Computed values

Q: What does PBEsol give for Mn3CuZn4 in No. 65?
A: The mean density of states in a window of roughly ±0.2 eV centred on E_F is 0.657 states/eV per atom, the DOS spin polarization near E_F is -50.73 % and the largest on-site spin moment is 2.808 μ_B.